Within r²SCAN, an O atom (bonded to 4 Ga; 2.65 Å from the defect) at interstitial H (charge -1; as H on metal; nearest metals Ga at 1.6 Å, Ga at 2.0 Å, Ga at 2.7 Å, Ga at 2.8 Å and Ga at 3.2 Å) in Ga2O3 with an amorphous structure (remark: such values missed their lab check; a learned potential made the glass; usually not the lowest form at this charge; the sign means little, as η is near 1) is found to have a ¹⁷O NMR quadrupolar coupling parameter C_Q of -2.88 MHz and an asymmetry ηQ of the quadrupole coupling tensor of 0.96.

An O atom (bonded to 2 In and 2 Zn; 3.80 Å from the defect) at interstitial H (charge -1; as a hydroxyl; nearest metals Ga at 2.4 Å, Ga at 2.5 Å, Zn at 2.5 Å, Ga at 2.8 Å and In at 2.8 Å) in amorphous InGaZnO4 quenched at 3 K/ps was studied in r²SCAN (remark: such values missed their lab check; a learned potential made the glass; the structure isn't a minimum in HSE06; metals trap two of the electrons, and in HSE06 such forms are almost never as stable as charge +1; includes a lasting rearrangement of the glass), where its ¹⁷O NMR quadrupolar coupling parameter C_Q equals 2.54 MHz and its asymmetry ηQ of the quadrupole coupling tensor equals 0.83.

An O atom (bonded to 2 In, 1 Ga and 1 Zn at 1.88 to 2.21 Å) in a-InGaZnO (In:Ga:Zn = 2:3:1) (no defects, quench #2) was studied in r²SCAN (remark: such values missed their lab check; a learned potential made the glass), where its ¹⁷O NMR quadrupolar coupling parameter C_Q equals 2.45 MHz and its asymmetry ηQ of the quadrupole coupling tensor equals 0.55.

An O atom (bonded to 2 In, 1 Ga and 1 Zn; 3.91 Å from the defect) at an O vacancy (charge +2; the missing O was bonded to 1 In and 3 Zn; nearest metals Zn at 2.2 Å, In at 2.3 Å, Zn at 2.5 Å, Zn at 2.5 Å and Zn at 3.4 Å) in a-InGaZnO (In:Ga:Zn = 3:1:2) was studied in LAK on r2SCAN geometries (remark: such values missed their lab check; a learned potential made the glass), where its ¹⁷O NMR quadrupolar coupling parameter C_Q equals 2.50 MHz.

An O atom (bonded to 4 In; 2.97 Å from the defect) at interstitial H (charge -1; as a hydroxyl; nearest metals Zn at 2.5 Å, In at 2.6 Å, In at 2.7 Å, In at 3.4 Å and In at 3.6 Å) in amorphous In-Ga-Zn oxide (In:Ga:Zn = 10:1:1) was studied in r²SCAN (remark: such values missed their lab check; a learned potential made the glass; it may ionize in a larger cell; metals trap two of the electrons, and in HSE06 such forms are almost never as stable as charge +1; includes a lasting rearrangement of the glass), where its ¹⁷O NMR quadrupolar coupling parameter C_Q equals -2.39 MHz and its asymmetry ηQ of the quadrupole coupling tensor equals 0.30.

An O atom (bonded to 2 In and 1 Ga; to 3 In and 1 Ga without the defect; 3.71 Å from the defect) at interstitial H (charge -1; as a hydroxyl; nearest metals In at 2.5 Å, In at 2.7 Å, In at 2.7 Å, In at 2.7 Å and In at 2.8 Å) in amorphous ternary oxide containing indium and gallium in a mole ratio of 3 to 1 was studied in r²SCAN (remark: such values missed their lab check; a learned potential made the glass; it may ionize in a larger cell; metals trap two of the electrons, and in HSE06 such forms are almost never as stable as charge +1), where its ¹⁷O NMR quadrupolar coupling parameter C_Q equals 3.16 MHz and its asymmetry ηQ of the quadrupole coupling tensor equals 0.33.

Within LAK on r2SCAN geometries, an O atom (bonded to 1 In and 2 Ga; 3.13 Å from the defect) at an O vacancy holding one H (charge +1; as H on metal; the missing O was bonded to 1 In and 2 Ga; nearest metals Zn at 2.0 Å, In at 2.3 Å, Ga at 2.7 Å, Ga at 3.1 Å and Ga at 3.4 Å) in a-InGaZnO (In:Ga:Zn = 1:4:1) (remark: such values missed their lab check; a learned potential made the glass; includes a lasting rearrangement of the glass) is found to have a ¹⁷O NMR quadrupolar coupling parameter C_Q of 3.51 MHz.

Within r²SCAN, an O atom (bonded to 1 In and 2 Ga; 3.22 Å from the defect) at an O vacancy holding one H (charge -1; as H on metal; the missing O was bonded to 2 In and 1 Ga; nearest metals In at 1.8 Å, In at 2.1 Å, Ga at 2.1 Å, In at 3.7 Å and Ga at 3.7 Å) in amorphous In-Ga oxide (In:Ga = 1:1) (remark: such values missed their lab check; a learned potential made the glass; metals trap two of the electrons, and in HSE06 such forms are almost never as stable as charge +1) is found to have a ¹⁷O NMR quadrupolar coupling parameter C_Q of 5.01 MHz and an asymmetry ηQ of the quadrupole coupling tensor of 0.33.

Within r2SCAN with semicore states, an O atom (bonded to 1 In and 2 Zn at 1.87 to 2.00 Å) in amorphous ternary oxide containing indium and zinc in a mole ratio of 1 to 1 (no defects, quench #1) (remark: such values missed their lab check; a learned potential made the glass) is found to have a ¹⁷O NMR quadrupolar coupling parameter C_Q of 4.28 MHz.

An O atom (bonded to 2 In and 1 Ga at 1.83 to 2.19 Å) in a-InGaZnO (In:Ga:Zn = 5:1:6) (no defects, quench #2) was studied in r²SCAN (remark: such values missed their lab check; a learned potential made the glass), where its ¹⁷O NMR quadrupolar coupling parameter C_Q equals 4.65 MHz and its asymmetry ηQ of the quadrupole coupling tensor equals 0.68.

An O atom (bonded to 3 In and 1 Zn; 2.60 Å from the defect) at an O vacancy holding two H (charge 0; as two H on metals; the missing O was bonded to 4 In and 1 Zn; nearest metals Zn at 1.7 Å, In at 2.4 Å, In at 2.6 Å, In at 2.7 Å and In at 2.7 Å) in amorphous ternary oxide containing indium and zinc in a mole ratio of 5 to 1 was studied in r²SCAN (remark: such values missed their lab check; a learned potential made the glass), where its ¹⁷O NMR quadrupolar coupling parameter C_Q equals -2.06 MHz and its asymmetry ηQ of the quadrupole coupling tensor equals 0.52.

Within HSE06 on r2SCAN geometries, an O atom (bonded to 4 In; 3.39 Å from the defect) at interstitial H (charge +1; as a hydroxyl; nearest metals In at 2.5 Å, Ga at 2.7 Å, In at 2.7 Å, In at 2.8 Å and In at 3.1 Å) in a-InGaZnO (In:Ga:Zn = 2:1:1) (remark: such values missed their lab check; a learned potential made the glass) is found to have a ¹⁷O NMR quadrupolar coupling parameter C_Q of 3.41 MHz.